NbCu₂AgSe₄ in P4̄2m by HSE06 with spin-orbit coupling -> overall uniaxial spin fraction at the conduction band minimum in HSE06 50 %, offset of the smallest direct gap above the band gap from the HSE06 hybrid functional with spin-orbit interaction 0.69 eV, valley splitting at the valence band maximum (HSE06) 0.000 meV, Rashba contribution to the spin texture at the conduction band edge (HSE06) 0.00 %, Rashba-like share of the spin pattern at the top of the valence band (HSE06 hybrid functional) 0.00 %
Ga₄CdSb₄Se in R3m by HSE06 with spin-orbit coupling -> overall uniaxial spin fraction at the conduction band minimum in HSE06 50 %, offset of the smallest direct gap above the band gap from the HSE06 hybrid functional with spin-orbit interaction 0.00 eV, valley splitting at the valence band maximum (HSE06) 0.000 meV, Rashba contribution to the spin texture at the conduction band edge (HSE06) 100 %, Rashba-like share of the spin pattern at the top of the valence band (HSE06 hybrid functional) 0.00 %